Tl2Hg2ZrI6 (space group C2/m) was studied in r2SCAN+rVV10, where its ΔE_hull equals 98 meV atom⁻¹, its cohesive energy equals 2.58 eV per atom, its crystallographic density Dx equals 6.28 g/cm3 and its E_form (SOC) equals -0.624 eV per atom.
GaCoMnCr (space group #216) was studied in r2SCAN meta-GGA, where its average Bader volume per Cr atom equals 11.9 Å3, its average Bader volume per Mn atom equals 12.0 Å3, its average Bader volume per Co atom equals 13.4 Å3 and its average Bader volume per Ga atom equals 14.1 Å3.
Within r2SCAN meta-GGA, ZnPd2Sr (space group #166) is found to have a C11 of 144 GPa, a C12 of 60.4 GPa, a C13 of 59.0 GPa, a C33 of 156 GPa, a C44 of 27.2 GPa and a C14 of 3.9 GPa.
Within r2SCAN+U+rVV10, V3OF11 (space group P-1) is found to have a ΔEf of -2.87 eV per atom.